Relaxed structures from a DFT study of Fe on Zr's site at the prismatic ⟨a⟩ edge dislocation in Zr (P63/mmc)

They can include metastable forms and reference structures, such as a clean host or a free molecule. Learned potentials proposed many of the starting structures, and made any amorphous part.

The defect in the dipole's cell (FeZr647, net moment 3 μB), relaxed in PBEsol with the first 424 atoms held:
648
Lattice="42.8226 0 0 1.4974 33.2304 0 0 0 10.2462" pbc="T T T"
Zr 32.232 1.549 0.002
Zr 25.672 1.623 0.001
Zr 28.947 1.563 0.002
Zr 35.514 1.585 0.002
Zr 22.397 1.718 0.001
Zr 38.797 1.658 0.001
Zr 19.105 1.843 0.001
Zr 27.325 4.314 0.002
Zr 30.59 4.271 0.002
Zr 33.858 4.281 0.002
Zr 37.131 4.336 0.002
Zr 24.057 4.397 0.002
Zr 40.414 4.427 0.001
Zr 20.778 4.509 0.001
Zr 17.471 4.646 0.001
Zr 28.981 7.032 0.002
Zr 32.212 7.011 0.002
Zr 35.45 7.041 0.002
Zr 25.745 7.098 0.002
Zr 38.702 7.116 0.001
Zr 22.488 7.199 0.002
Zr 41.988 7.227 0.001
Zr 19.185 7.325 0.002
Zr 2.51 7.369 0
Zr 5.886 7.537 -0.001
Zr 15.815 7.493 0.002
Zr 9.193 7.571 0
Zr 12.492 7.559 0
Zr 27.467 9.833 0.002
Zr 30.615 9.784 0.002
Zr 33.768 9.786 0.002
Zr 36.917 9.84 0.002
Zr 24.33 9.92 0.002
Zr 40.05 9.937 0.001
Zr 21.213 10.041 0.002
Zr 43.151 10.082 0
Zr 18.153 10.219 0.001
Zr 3.355 10.304 0
Zr 6.324 10.525 0
Zr 15.158 10.459 0
Zr 9.267 10.57 -0.001
Zr 12.204 10.558 0.001
Zr 29.077 12.608 0.002
Zr 32.178 12.577 0.002
Zr 35.278 12.61 0.002
Zr 25.98 12.685 0.002
Zr 38.373 12.695 0.002
Zr 22.896 12.801 0.002
Zr 41.447 12.831 0.001
Zr 1.659 13.036 0
Zr 19.847 12.976 0.001
Zr 4.687 13.236 0
Zr 16.818 13.181 0.001
Zr 7.727 13.33 0
Zr 10.751 13.344 0
Zr 13.777 13.309 0.001
Zr 30.638 15.406 0.002
Zr 33.693 15.406 0.002
Zr 27.572 15.465 0.002
Zr 36.757 15.468 0.002
Zr 24.507 15.57 0.001
Zr 39.818 15.588 0.002
Zr 21.46 15.733 0.001
Zr 42.86 15.772 0.001
Zr 18.414 15.911 0.001
Zr 3.085 15.954 0
Zr 15.351 16.044 0
Zr 32.156 18.249 0.002
Zr 26.093 18.335 0.001
Zr 29.136 18.255 0.001
Zr 35.175 18.259 0.002
Zr 38.214 18.342 0.002
Zr 23.054 18.491 0.001
Zr 41.251 18.511 0.001
Zr 19.999 18.65 0.001
Zr 27.659 21.09 0.001
Zr 30.646 21.107 0.002
Zr 33.649 21.113 0.002
Zr 36.638 21.099 0.002
Zr 24.653 21.218 0.001
Zr 39.639 21.227 0.002
Zr 21.606 21.376 0
Zr 26.25 23.966 0.001
Zr 29.192 23.987 0.002
Zr 32.144 23.988 0.002
Zr 35.098 23.994 0.003
Zr 38.037 23.979 0.003
Zr 23.232 24.093 0
Zr 25.383 26.79 0
Zr 28.746 26.793 0
Zr 32.094 26.797 0.001
Zr 35.438 26.797 0.002
Zr 38.808 26.79 0.002
Zr 22.065 26.892 0
Zr 27.112 29.431 0.001
Zr 30.425 29.421 0.002
Zr 33.754 29.421 0.002
Zr 37.078 29.42 0.001
Zr 23.828 29.511 0.001
Zr 28.782 32.109 0.001
Zr 32.086 32.084 0.002
Zr 35.396 32.091 0.002
Zr 38.689 32.14 0.002
Zr 25.501 32.178 0.001
Zr 22.217 32.285 0.001
Zr 27.29 0.741 2.563
Zr 30.582 0.717 2.563
Zr 33.878 0.727 2.563
Zr 24.01 0.812 2.562
Zr 37.167 0.782 2.563
Zr 20.722 0.927 2.562
Zr 28.945 3.427 2.563
Zr 32.221 3.416 2.563
Zr 35.497 3.45 2.563
Zr 25.674 3.481 2.563
Zr 38.778 3.525 2.563
Zr 22.4 3.577 2.563
Zr 42.074 3.641 2.563
Zr 19.111 3.702 2.562
Zr 15.829 3.793 2.562
Zr 30.59 6.118 2.563
Zr 33.822 6.127 2.563
Zr 24.126 6.227 2.563
Zr 27.36 6.154 2.563
Zr 37.06 6.177 2.563
Zr 20.871 6.325 2.563
Zr 40.314 6.259 2.563
Zr 0.78 6.364 2.562
Zr 4.149 6.444 2.561
Zr 10.855 6.436 2.562
Zr 14.204 6.439 2.563
Zr 17.565 6.43 2.563
Zr 32.183 8.837 2.564
Zr 25.886 8.916 2.563
Zr 29.029 8.854 2.564
Zr 35.339 8.866 2.564
Zr 38.481 8.937 2.563
Zr 22.765 9.011 2.563
Zr 41.598 9.038 2.562
Zr 19.672 9.122 2.563
Zr 1.852 9.156 2.561
Zr 7.788 9.242 2.561
Zr 10.742 9.245 2.56
Zr 13.693 9.245 2.559
Zr 4.849 9.253 2.56
Zr 16.643 9.253 2.563
Zr 27.494 11.63 2.563
Zr 30.61 11.58 2.564
Zr 33.733 11.583 2.563
Zr 36.851 11.641 2.563
Zr 24.39 11.719 2.563
Zr 39.957 11.738 2.563
Zr 21.299 11.835 2.563
Zr 43.042 11.869 2.562
Zr 3.256 12.031 2.561
Zr 18.245 11.991 2.562
Zr 6.252 12.135 2.561
Zr 9.245 12.12 2.561
Zr 12.247 12.128 2.562
Zr 15.234 12.129 2.562
Zr 32.161 14.324 2.564
Zr 25.983 14.445 2.563
Zr 29.068 14.361 2.563
Zr 35.254 14.362 2.564
Zr 38.341 14.453 2.564
Zr 22.905 14.56 2.562
Zr 41.419 14.58 2.563
Zr 19.847 14.716 2.562
Zr 1.649 14.751 2.562
Zr 4.686 14.91 2.562
Zr 16.806 14.877 2.562
Zr 13.764 14.97 2.562
Zr 30.622 17.101 2.563
Zr 33.682 17.101 2.564
Zr 27.554 17.172 2.563
Zr 36.75 17.173 2.564
Zr 24.488 17.296 2.563
Zr 39.817 17.304 2.563
Zr 21.44 17.472 2.562
Zr 42.862 17.494 2.562
Zr 18.396 17.64 2.562
Zr 29.122 19.912 2.563
Zr 32.146 19.887 2.563
Zr 35.17 19.91 2.563
Zr 26.08 20.024 2.562
Zr 38.212 20.021 2.564
Zr 23.052 20.226 2.562
Zr 41.238 20.234 2.563
Zr 20.008 20.408 2.561
Zr 27.732 22.744 2.562
Zr 30.681 22.669 2.563
Zr 33.617 22.665 2.564
Zr 36.563 22.726 2.563
Zr 24.744 22.982 2.562
Zr 39.538 22.972 2.564
Zr 21.695 23.168 2.561
Zr 27.134 25.717 2.561
Zr 30.45 25.669 2.563
Zr 33.748 25.666 2.564
Zr 37.06 25.709 2.564
Zr 23.76 25.888 2.561
Zr 28.781 28.512 2.563
Zr 32.09 28.497 2.563
Zr 35.4 28.51 2.563
Zr 25.473 28.568 2.562
Zr 38.716 28.563 2.563
Zr 22.161 28.705 2.562
Zr 30.427 31.237 2.563
Zr 33.737 31.235 2.563
Zr 27.125 31.271 2.563
Zr 37.046 31.26 2.563
Zr 23.836 31.37 2.562
Zr 32.232 1.549 5.125
Zr 25.672 1.623 5.125
Zr 28.947 1.563 5.125
Zr 35.515 1.585 5.125
Zr 22.397 1.718 5.124
Zr 38.797 1.658 5.125
Zr 19.105 1.843 5.124
Zr 27.325 4.314 5.125
Zr 30.59 4.271 5.125
Zr 33.857 4.28 5.125
Zr 37.131 4.336 5.125
Zr 24.057 4.397 5.125
Zr 40.414 4.427 5.124
Zr 20.778 4.509 5.124
Zr 17.471 4.646 5.124
Zr 28.981 7.032 5.125
Zr 32.212 7.011 5.125
Zr 35.45 7.041 5.125
Zr 25.745 7.098 5.125
Zr 38.702 7.116 5.125
Zr 22.489 7.199 5.125
Zr 41.988 7.227 5.124
Zr 19.185 7.325 5.125
Zr 2.51 7.369 5.123
Zr 5.886 7.537 5.122
Zr 15.815 7.493 5.125
Zr 9.193 7.571 5.123
Zr 12.492 7.559 5.123
Zr 27.467 9.833 5.125
Zr 30.615 9.784 5.125
Zr 33.768 9.786 5.125
Zr 36.917 9.84 5.125
Zr 24.33 9.92 5.125
Zr 40.05 9.937 5.124
Zr 21.213 10.041 5.125
Zr 43.151 10.082 5.123
Zr 18.153 10.219 5.124
Zr 3.355 10.304 5.123
Zr 6.324 10.525 5.123
Zr 15.158 10.459 5.123
Zr 9.267 10.57 5.123
Zr 12.204 10.558 5.124
Zr 29.077 12.608 5.125
Zr 32.178 12.577 5.125
Zr 35.278 12.609 5.125
Zr 25.98 12.685 5.125
Zr 38.373 12.694 5.125
Zr 22.896 12.801 5.125
Zr 41.447 12.831 5.124
Zr 1.659 13.036 5.123
Zr 19.847 12.975 5.125
Zr 4.687 13.236 5.123
Zr 16.818 13.181 5.124
Zr 7.727 13.33 5.123
Zr 10.75 13.344 5.123
Zr 13.776 13.309 5.124
Zr 30.638 15.406 5.125
Zr 33.693 15.406 5.125
Zr 27.572 15.465 5.125
Zr 36.757 15.468 5.125
Zr 24.507 15.57 5.124
Zr 39.818 15.588 5.125
Zr 21.46 15.733 5.124
Zr 42.86 15.772 5.124
Zr 18.414 15.911 5.124
Zr 3.085 15.954 5.123
Zr 15.351 16.044 5.124
Zr 32.156 18.248 5.125
Zr 26.093 18.335 5.124
Zr 29.136 18.255 5.125
Zr 35.175 18.259 5.125
Zr 38.214 18.342 5.125
Zr 23.054 18.491 5.124
Zr 41.251 18.511 5.124
Zr 19.999 18.65 5.124
Zr 27.658 21.09 5.124
Zr 30.646 21.107 5.125
Zr 33.649 21.112 5.125
Zr 36.638 21.099 5.125
Zr 24.653 21.218 5.124
Zr 39.639 21.227 5.125
Zr 21.606 21.376 5.123
Zr 26.25 23.966 5.124
Zr 29.192 23.987 5.125
Zr 32.144 23.988 5.126
Zr 35.098 23.993 5.126
Zr 38.036 23.979 5.126
Zr 23.232 24.093 5.123
Zr 25.383 26.79 5.123
Zr 28.746 26.793 5.123
Zr 32.094 26.797 5.125
Zr 35.438 26.797 5.125
Zr 38.808 26.79 5.125
Zr 22.065 26.892 5.123
Zr 27.111 29.431 5.124
Zr 30.425 29.421 5.125
Zr 33.754 29.421 5.125
Zr 37.078 29.42 5.124
Zr 23.828 29.511 5.124
Zr 28.782 32.109 5.125
Zr 32.086 32.084 5.125
Zr 35.396 32.091 5.125
Zr 38.689 32.14 5.125
Zr 25.501 32.178 5.124
Zr 22.217 32.285 5.124
Zr 27.29 0.741 7.686
Zr 30.582 0.717 7.686
Zr 33.878 0.727 7.686
Zr 24.01 0.812 7.685
Zr 37.167 0.782 7.686
Zr 20.722 0.927 7.685
Zr 28.945 3.427 7.686
Zr 32.221 3.416 7.686
Zr 35.497 3.45 7.686
Zr 25.674 3.481 7.686
Zr 38.778 3.526 7.686
Zr 22.4 3.577 7.686
Zr 42.074 3.641 7.686
Zr 19.111 3.702 7.685
Zr 15.829 3.793 7.685
Zr 30.59 6.118 7.686
Zr 33.822 6.127 7.686
Zr 24.126 6.227 7.686
Zr 27.36 6.154 7.686
Zr 37.06 6.177 7.686
Zr 20.871 6.325 7.686
Zr 40.314 6.259 7.686
Zr 0.78 6.364 7.685
Zr 4.149 6.444 7.684
Zr 10.855 6.436 7.685
Zr 14.203 6.439 7.686
Zr 17.565 6.43 7.686
Zr 32.183 8.837 7.687
Zr 25.886 8.916 7.686
Zr 29.029 8.854 7.687
Zr 35.339 8.866 7.687
Zr 38.481 8.937 7.686
Zr 22.765 9.011 7.686
Zr 41.598 9.038 7.685
Zr 19.672 9.122 7.686
Zr 1.852 9.156 7.684
Zr 7.788 9.242 7.684
Zr 10.742 9.245 7.683
Zr 13.693 9.245 7.682
Zr 4.849 9.253 7.683
Zr 16.643 9.253 7.686
Zr 27.495 11.63 7.686
Zr 30.61 11.58 7.687
Zr 33.733 11.583 7.687
Zr 36.851 11.641 7.686
Zr 24.39 11.719 7.686
Zr 39.957 11.738 7.686
Zr 21.299 11.835 7.686
Zr 43.042 11.869 7.685
Zr 3.256 12.031 7.684
Zr 18.245 11.991 7.685
Zr 6.252 12.135 7.684
Zr 9.245 12.12 7.684
Zr 12.247 12.129 7.685
Zr 15.234 12.129 7.685
Zr 32.161 14.324 7.687
Zr 25.983 14.445 7.686
Zr 29.068 14.36 7.687
Zr 35.254 14.362 7.687
Zr 38.341 14.453 7.687
Zr 22.905 14.56 7.686
Zr 41.419 14.58 7.686
Zr 19.847 14.716 7.685
Zr 1.649 14.751 7.685
Zr 4.686 14.91 7.685
Zr 16.806 14.877 7.685
Zr 13.764 14.969 7.685
Zr 30.622 17.101 7.686
Zr 33.682 17.101 7.687
Zr 27.554 17.172 7.686
Zr 36.75 17.173 7.687
Zr 24.488 17.296 7.686
Zr 39.817 17.304 7.686
Zr 21.44 17.472 7.685
Zr 42.862 17.494 7.685
Zr 18.396 17.64 7.685
Zr 29.122 19.912 7.686
Zr 32.146 19.887 7.686
Zr 35.17 19.909 7.687
Zr 26.08 20.024 7.685
Zr 38.212 20.021 7.687
Zr 23.052 20.226 7.685
Zr 41.238 20.234 7.686
Zr 20.008 20.408 7.684
Zr 27.732 22.744 7.686
Zr 30.681 22.669 7.686
Zr 33.617 22.665 7.686
Zr 36.563 22.726 7.686
Zr 24.745 22.982 7.685
Zr 39.538 22.973 7.687
Zr 21.695 23.168 7.684
Zr 27.134 25.717 7.684
Zr 30.45 25.669 7.686
Zr 33.748 25.666 7.687
Zr 37.06 25.709 7.687
Zr 23.76 25.888 7.684
Zr 28.781 28.512 7.686
Zr 32.09 28.497 7.686
Zr 35.4 28.51 7.686
Zr 25.473 28.568 7.685
Zr 38.716 28.563 7.686
Zr 22.161 28.705 7.685
Zr 30.427 31.237 7.686
Zr 33.737 31.235 7.686
Zr 27.125 31.271 7.686
Zr 37.046 31.26 7.686
Zr 23.836 31.37 7.685
Zr 42.099 1.768 0.001
Zr 2.607 1.89 0.001
Zr 15.812 1.949 0.001
Zr 5.906 1.975 0.001
Zr 9.2 1.995 0
Zr 12.502 1.977 0
Zr 0.9 4.545 0.001
Zr 4.235 4.679 0
Zr 7.544 4.728 0
Zr 10.849 4.733 0
Zr 14.156 4.707 0.001
Zr 6.153 16.078 0.001
Zr 9.221 16.135 0
Zr 12.283 16.126 0
Zr 1.487 18.68 0
Zr 4.572 18.81 0
Zr 16.923 18.773 0.001
Zr 7.654 18.88 0
Zr 10.747 18.907 0
Zr 13.833 18.872 0
Zr 42.685 21.388 0.002
Zr 2.953 21.516 0.001
Zr 18.52 21.496 0
Zr 6.073 21.63 0.001
Zr 15.417 21.592 0
Zr 9.182 21.651 0.001
Zr 12.29 21.669 0
Zr 41.05 24.099 0.002
Zr 1.317 24.21 0.001
Zr 20.144 24.205 0
Zr 4.437 24.307 0.001
Zr 17.026 24.3 0
Zr 7.579 24.405 0.001
Zr 10.735 24.431 0.001
Zr 13.89 24.368 0
Zr 42.174 26.887 0.002
Zr 2.644 26.99 0.001
Zr 5.915 27.049 0.001
Zr 18.796 26.992 0
Zr 9.115 27.101 0.001
Zr 12.302 27.088 0.001
Zr 15.548 27.07 0.001
Zr 40.378 29.476 0.001
Zr 20.537 29.637 0.001
Zr 43.69 29.614 0.001
Zr 4.16 29.719 0.001
Zr 17.264 29.738 0
Zr 7.479 29.771 0
Zr 10.683 29.797 0.001
Zr 13.995 29.796 0
Zr 41.982 32.234 0.002
Zr 2.479 32.368 0.001
Zr 5.795 32.436 0.001
Zr 18.93 32.405 0.001
Zr 9.067 32.506 0
Zr 12.337 32.486 0
Zr 15.647 32.485 0.001
Zr 5.791 28.918 2.546
Zr 12.362 28.964 2.546
Zr 40.463 0.886 2.563
Zr 0.958 1.021 2.563
Zr 17.438 1.041 2.562
Zr 4.263 1.083 2.561
Zr 7.548 1.118 2.568
Zr 10.844 1.123 2.561
Zr 14.157 1.117 2.563
Zr 2.573 3.763 2.562
Zr 5.872 3.801 2.564
Zr 9.19 3.798 2.564
Zr 12.511 3.801 2.562
Zr 7.513 6.431 2.563
Zr 7.721 14.977 2.563
Zr 10.741 14.984 2.562
Zr 3.088 17.677 2.562
Zr 6.147 17.778 2.562
Zr 9.209 17.826 2.562
Zr 12.265 17.822 2.562
Zr 15.329 17.761 2.563
Zr 1.464 20.438 2.565
Zr 16.922 20.538 2.563
Zr 4.546 20.576 2.562
Zr 7.632 20.623 2.559
Zr 10.733 20.645 2.56
Zr 13.823 20.634 2.561
Zr 42.583 23.184 2.564
Zr 2.878 23.327 2.566
Zr 18.579 23.298 2.562
Zr 6.021 23.437 2.577
Zr 9.151 23.434 2.551
Zr 15.438 23.397 2.565
Zr 12.283 23.472 2.572
Zr 40.452 25.893 2.564
Zr 20.444 26.015 2.561
Zr 43.793 26.026 2.56
Zr 4.258 26.142 2.566
Zr 17.174 26.119 2.558
Zr 7.541 26.239 2.618
Zr 13.925 26.2 2.567
Zr 10.652 26.26 2.632
Zr 42.05 28.705 2.563
Zr 2.513 28.826 2.56
Zr 18.881 28.819 2.562
Zr 9.077 28.889 2.61
Zr 15.624 28.909 2.56
Zr 40.348 31.346 2.564
Zr 20.543 31.496 2.563
Zr 43.664 31.489 2.562
Zr 4.134 31.594 2.558
Zr 7.439 31.621 2.572
Zr 10.694 31.644 2.574
Zr 17.27 31.599 2.561
Zr 14 31.666 2.558
Zr 42.101 1.766 5.124
Zr 2.609 1.885 5.124
Zr 15.81 1.947 5.124
Zr 5.902 1.955 5.124
Zr 9.201 1.973 5.123
Zr 12.498 1.97 5.123
Zr 0.901 4.543 5.124
Zr 4.236 4.675 5.123
Zr 7.544 4.717 5.123
Zr 10.848 4.728 5.123
Zr 14.154 4.705 5.124
Zr 6.153 16.083 5.123
Zr 9.221 16.142 5.123
Zr 12.282 16.131 5.123
Zr 1.49 18.683 5.123
Zr 4.576 18.818 5.123
Zr 16.92 18.775 5.124
Zr 7.658 18.894 5.123
Zr 10.743 18.919 5.123
Zr 13.83 18.879 5.123
Zr 42.69 21.393 5.125
Zr 2.969 21.531 5.124
Zr 18.515 21.499 5.123
Zr 6.091 21.642 5.124
Zr 15.404 21.602 5.123
Zr 9.181 21.681 5.124
Zr 12.278 21.678 5.123
Zr 41.051 24.099 5.125
Zr 1.324 24.22 5.124
Zr 20.142 24.205 5.123
Zr 4.461 24.341 5.124
Zr 17.017 24.309 5.123
Zr 13.862 24.391 5.123
Zr 7.662 24.468 5.125
Zr 10.668 24.462 5.124
Zr 42.18 26.886 5.125
Zr 2.642 26.996 5.125
Zr 18.792 26.991 5.123
Zr 5.926 27.1 5.124
Fe 9.087 27.146 5.125
Zr 12.289 27.137 5.124
Zr 15.553 27.073 5.123
Zr 40.38 29.475 5.125
Zr 20.536 29.635 5.124
Zr 43.694 29.616 5.124
Zr 4.168 29.714 5.124
Zr 7.457 29.676 5.124
Zr 10.696 29.692 5.124
Zr 17.26 29.74 5.123
Zr 13.982 29.788 5.124
Zr 41.985 32.233 5.125
Zr 2.482 32.362 5.124
Zr 5.788 32.419 5.124
Zr 18.927 32.405 5.124
Zr 9.063 32.453 5.124
Zr 12.342 32.467 5.123
Zr 15.643 32.476 5.124
Zr 7.54 26.24 7.63
Zr 10.651 26.261 7.613
Zr 9.077 28.888 7.636
Zr 40.464 0.886 7.686
Zr 0.959 1.021 7.685
Zr 17.438 1.041 7.685
Zr 4.264 1.083 7.686
Zr 7.548 1.118 7.679
Zr 10.844 1.123 7.686
Zr 14.158 1.117 7.684
Zr 2.573 3.763 7.685
Zr 5.872 3.801 7.683
Zr 9.19 3.798 7.683
Zr 12.51 3.801 7.685
Zr 7.513 6.431 7.682
Zr 7.721 14.978 7.684
Zr 10.741 14.984 7.684
Zr 3.087 17.677 7.684
Zr 6.147 17.778 7.685
Zr 9.209 17.826 7.685
Zr 12.265 17.821 7.685
Zr 15.329 17.762 7.684
Zr 1.464 20.438 7.683
Zr 16.923 20.538 7.683
Zr 4.546 20.576 7.685
Zr 7.632 20.623 7.688
Zr 10.733 20.646 7.687
Zr 13.823 20.634 7.685
Zr 42.583 23.184 7.686
Zr 2.877 23.327 7.682
Zr 18.579 23.298 7.683
Zr 6.021 23.437 7.67
Zr 9.15 23.433 7.697
Zr 15.438 23.397 7.681
Zr 12.283 23.472 7.675
Zr 40.452 25.893 7.686
Zr 20.444 26.015 7.684
Zr 43.793 26.026 7.689
Zr 4.258 26.142 7.683
Zr 17.175 26.119 7.687
Zr 13.926 26.2 7.68
Zr 42.05 28.705 7.686
Zr 2.513 28.827 7.688
Zr 18.881 28.819 7.685
Zr 5.791 28.918 7.701
Zr 15.624 28.909 7.686
Zr 12.362 28.964 7.7
Zr 40.349 31.346 7.686
Zr 20.543 31.496 7.684
Zr 43.664 31.489 7.687
Zr 4.135 31.594 7.689
Zr 7.438 31.621 7.675
Zr 10.694 31.644 7.672
Zr 17.27 31.599 7.686
Zr 14 31.666 7.689

The defect in the perfect supercell (FeZr255, net moment 3.2 μB), relaxed in PBEsol with the first 38 atoms held:
256
Lattice="25.4644 0 0 12.7322 22.0528 0 0 0 10.2462" pbc="T T T"
Zr 12.732 1.838 0
Zr 12.732 7.351 0
Zr 11.141 10.108 0
Zr 14.324 10.108 0
Zr 19.098 12.864 0
Zr 31.83 12.864 0
Zr 23.873 15.621 0
Zr 27.056 15.621 0
Zr 25.464 18.377 0
Zr 12.732 3.676 2.562
Zr 12.732 9.189 2.562
Zr 7.958 11.945 2.562
Zr 17.507 11.945 2.562
Zr 22.281 14.702 2.562
Zr 25.464 14.702 2.562
Zr 28.648 14.702 2.562
Zr 23.873 17.459 2.562
Zr 27.056 17.459 2.562
Zr 25.464 20.215 2.562
Zr 12.732 1.838 5.123
Zr 12.732 7.351 5.123
Zr 11.141 10.108 5.123
Zr 14.324 10.108 5.123
Zr 19.098 12.864 5.123
Zr 31.83 12.864 5.123
Zr 23.873 15.621 5.123
Zr 27.056 15.621 5.123
Zr 25.464 18.377 5.123
Zr 12.732 3.676 7.685
Zr 12.732 9.189 7.685
Zr 7.958 11.945 7.685
Zr 17.507 11.945 7.685
Zr 22.281 14.702 7.685
Zr 25.464 14.702 7.685
Zr 28.648 14.702 7.685
Zr 23.873 17.459 7.685
Zr 27.056 17.459 7.685
Zr 25.464 20.215 7.685
Zr 6.332 1.844 0
Zr 9.532 1.838 0
Zr 15.933 1.839 0
Zr 19.133 1.846 0.001
Fe 25.459 1.843 0.001
Zr 3.091 1.872 0
Zr 22.375 1.872 0
Zr 23.891 4.5 -0.001
Zr 27.041 4.499 0
Zr 4.756 4.583 -0.001
Zr 7.949 4.594 0
Zr 11.139 4.592 0
Zr 14.328 4.593 0
Zr 17.518 4.596 0
Zr 20.711 4.584 0.001
Zr 6.362 7.343 0
Zr 9.546 7.349 0
Zr 15.919 7.35 0
Zr 19.105 7.344 0
Zr 22.294 7.318 0
Zr 25.465 7.31 0
Zr 28.637 7.319 0
Zr 7.954 10.107 0
Zr 17.511 10.107 0
Zr 20.699 10.093 0
Zr 23.876 10.092 0
Zr 27.055 10.092 0
Zr 30.231 10.092 0
Zr 9.549 12.868 0
Zr 12.733 12.868 0
Zr 15.917 12.868 0
Zr 22.283 12.86 0
Zr 25.465 12.86 0.001
Zr 28.647 12.86 0
Zr 11.148 15.629 0
Zr 14.321 15.629 0
Zr 17.498 15.636 0
Zr 20.687 15.624 0
Zr 30.244 15.625 0
Zr 33.432 15.635 0
Zr 12.735 18.401 0
Zr 15.892 18.405 0
Zr 19.086 18.387 0
Zr 22.277 18.38 0.001
Zr 28.653 18.381 0
Zr 31.846 18.388 0
Zr 35.038 18.403 0.001
Zr 20.675 21.141 0
Zr 23.869 21.135 0
Zr 27.061 21.136 0
Zr 30.256 21.141 0
Zr 17.471 21.156 0
Zr 33.459 21.156 0
Zr 36.682 21.195 0.001
Zr 1.528 0.953 2.501
Zr 23.934 0.953 2.504
Zr 25.463 3.604 2.502
Zr 4.742 0.925 2.553
Zr 7.94 0.92 2.562
Zr 11.134 0.919 2.561
Zr 14.328 0.92 2.561
Zr 17.522 0.92 2.563
Zr 20.72 0.925 2.552
Zr 3.196 3.683 2.579
Zr 6.374 3.679 2.563
Zr 9.549 3.676 2.562
Zr 15.914 3.676 2.561
Zr 19.09 3.679 2.564
Zr 22.266 3.684 2.578
Zr 4.781 6.437 2.563
Zr 7.96 6.434 2.563
Zr 11.14 6.432 2.561
Zr 14.323 6.432 2.561
Zr 17.503 6.434 2.563
Zr 20.682 6.438 2.564
Zr 23.881 6.402 2.553
Zr 27.044 6.402 2.553
Zr 6.367 9.189 2.562
Zr 9.549 9.189 2.562
Zr 15.914 9.189 2.561
Zr 19.096 9.189 2.561
Zr 22.287 9.174 2.563
Zr 25.463 9.173 2.557
Zr 28.639 9.174 2.562
Zr 11.14 11.945 2.561
Zr 14.323 11.945 2.561
Zr 20.691 11.941 2.561
Zr 23.873 11.938 2.561
Zr 27.054 11.938 2.56
Zr 30.236 11.94 2.561
Zr 9.549 14.701 2.561
Zr 12.732 14.698 2.563
Zr 15.915 14.7 2.561
Zr 19.094 14.706 2.561
Zr 31.834 14.705 2.561
Zr 11.139 17.449 2.563
Zr 14.325 17.448 2.563
Zr 17.497 17.472 2.563
Zr 20.683 17.463 2.561
Zr 30.244 17.463 2.56
Zr 33.43 17.472 2.563
Zr 12.733 20.197 2.578
Zr 15.892 20.239 2.552
Zr 19.083 20.222 2.557
Zr 22.273 20.218 2.56
Zr 28.654 20.218 2.56
Zr 31.844 20.223 2.557
Zr 35.034 20.238 2.552
Zr 3.154 1.818 5.124
Zr 6.341 1.837 5.123
Zr 9.538 1.838 5.123
Zr 15.927 1.838 5.123
Zr 19.123 1.837 5.124
Zr 22.311 1.82 5.123
Zr 25.466 1.837 5.124
Zr 4.777 4.596 5.123
Zr 7.958 4.593 5.123
Zr 11.14 4.593 5.124
Zr 14.325 4.593 5.123
Zr 17.508 4.594 5.123
Zr 20.689 4.595 5.123
Zr 23.904 4.579 5.123
Zr 27.026 4.58 5.124
Zr 22.295 7.331 5.123
Zr 28.635 7.33 5.123
Zr 6.365 7.352 5.123
Zr 9.549 7.351 5.123
Zr 15.916 7.352 5.123
Zr 19.101 7.352 5.123
Zr 25.466 7.354 5.123
Zr 7.956 10.108 5.124
Zr 17.509 10.108 5.123
Zr 20.696 10.099 5.123
Zr 23.876 10.107 5.124
Zr 27.054 10.107 5.123
Zr 30.234 10.098 5.123
Zr 9.549 12.867 5.123
Zr 12.733 12.864 5.123
Zr 15.917 12.866 5.123
Zr 22.282 12.863 5.123
Zr 25.465 12.865 5.123
Zr 28.647 12.863 5.123
Zr 11.141 15.622 5.123
Zr 14.327 15.622 5.123
Zr 17.502 15.631 5.123
Zr 20.689 15.622 5.123
Zr 30.241 15.623 5.123
Zr 33.428 15.631 5.123
Zr 12.733 18.375 5.123
Zr 15.904 18.4 5.123
Zr 19.099 18.38 5.124
Zr 22.282 18.377 5.123
Zr 28.648 18.378 5.123
Zr 31.831 18.381 5.123
Zr 35.026 18.4 5.123
Zr 17.509 21.134 5.123
Zr 20.688 21.133 5.123
Zr 23.872 21.134 5.123
Zr 27.059 21.134 5.123
Zr 30.242 21.133 5.123
Zr 33.422 21.134 5.123
Zr 14.326 21.17 5.123
Zr 36.604 21.168 5.123
Zr 4.741 0.925 7.694
Zr 7.939 0.919 7.684
Zr 11.134 0.919 7.685
Zr 14.328 0.92 7.685
Zr 17.521 0.92 7.684
Zr 20.72 0.925 7.694
Zr 1.529 0.955 7.745
Zr 23.934 0.952 7.746
Zr 25.465 3.604 7.744
Zr 3.197 3.683 7.668
Zr 6.374 3.678 7.683
Zr 9.549 3.676 7.686
Zr 15.914 3.676 7.685
Zr 19.089 3.679 7.684
Zr 22.266 3.683 7.668
Zr 4.78 6.438 7.683
Zr 7.959 6.433 7.683
Zr 11.139 6.432 7.685
Zr 14.322 6.432 7.685
Zr 17.503 6.434 7.683
Zr 20.682 6.437 7.683
Zr 23.882 6.401 7.693
Zr 27.045 6.401 7.694
Zr 6.366 9.188 7.686
Zr 9.549 9.188 7.685
Zr 15.914 9.189 7.685
Zr 19.097 9.189 7.685
Zr 22.287 9.173 7.684
Zr 25.463 9.173 7.69
Zr 28.639 9.174 7.684
Zr 11.14 11.945 7.685
Zr 14.323 11.944 7.685
Zr 20.691 11.94 7.685
Zr 23.873 11.938 7.686
Zr 27.054 11.938 7.687
Zr 30.236 11.94 7.685
Zr 9.549 14.7 7.685
Zr 12.732 14.697 7.683
Zr 15.915 14.7 7.685
Zr 19.094 14.706 7.685
Zr 31.833 14.705 7.685
Zr 11.139 17.449 7.684
Zr 14.324 17.449 7.683
Zr 17.496 17.472 7.684
Zr 20.683 17.462 7.686
Zr 30.245 17.463 7.687
Zr 33.43 17.471 7.684
Zr 12.731 20.197 7.667
Zr 15.892 20.239 7.694
Zr 19.083 20.223 7.69
Zr 22.273 20.217 7.686
Zr 28.654 20.218 7.687
Zr 31.844 20.223 7.689
Zr 35.034 20.238 7.694
Zr 14.248 21.198 10.245
